SevenNet-0 (machine-learned potential) run on intermetallic MgLaNi2Ga2 (space group P-3m1), neutral missing Ga atom (v_Ga), supercell size: 24 atoms, reference: pure elements finished: formation enthalpy = 1.85 eV
r²SCAN run on intermetallic Y3Ni2CuAl3 (space group P-62m) finished: heat of formation = -0.56 eV/atom
SevenNet-0 (machine-learned potential) run on SnSi7C8 (space group R3m) finished: c44 = 95.97 GPa, νH = 0.264, empirically predicted hardness HV = 16.07 GPa
HSE run on Al4B2As3Sb3 (space group Cm), substitutional Bi on the Sb site (Bi_Sb) (site 2 of 3), sublattice concentration 1/9 (remark: doubtful: it includes the strain energy of another functional's geometry) finished: energy of substitution = 0.78 eV
SevenNet-l3i5 (machine-learned potential) run on intermetallic Ta4Cr3 (space group P6/mmm), neutral missing Ta atom (v_Ta) (14-fold site), supercell size: 28 atoms, chemical potential limit: Cr-rich finished: formation enthalpy = 2.80 eV
r²SCAN run on HfIrGe (space group Pnma) finished: mean atomic volume = 16.4 Å3/atom
HSE run on (010) Ca2C2At surface (space group C2/c), d_slab = 4.2 Å (remark: doubtful) finished: average DOS within approximately ±0.2 eV of the Fermi level = 0.439 states/eV per atom
TASK run on β-bismuth tantalate, substitutional Nb on the Bi site (Nb_Bi) (site 1 of 2), sublattice concentration 1/4 (remark: doubtful: differences from other cells or methods may come from unequal k-meshes, smearings or other settings) finished: maximum local spin moment = 1.576 μ_B
HSE run on HgZn3S3Te (space group Cm), neutral missing S atom (v_S) (site 3 of 3), supercell size: 32 atoms, reference: pure elements (remark: doubtful: it includes the strain energy of another functional's geometry) finished: formation enthalpy = 3.38 eV
PET-MAD-S 1.6 (machine-learned potential) run on BaMo3Te3 (space group P63/m) finished: heat of formation = -0.74 eV/atom
GGA-PBEsol run on titanium tantalum oxide TiTa3O6 (space group R-3), substitutional S on the O site (S_O) (4-fold site), sublattice concentration 1/24 finished: energy of substitution = 3.33 eV
r2SCAN+rVV10 run on scandium aluminum nitride ScAlN2 (space group Pm) finished: calculated width of the largest electronic gap close to EF = 3.512 eV, calculated occupied-unoccupied gap = 3.512 eV